r2SCAN+rVV10 predicts that imidazole adsorbed on bare Mo(110) (1.12 nm² cell) has a shortest distance from the molecule's N to the surface's Mo of 2.09 Å, a shortest distance from the molecule's C to the surface's Mo of 2.27 Å, an elongation of the molecule's most stretched N-C bond on adsorption of 9 % and a net Bader charge of the adsorbed molecule of -1.00 e.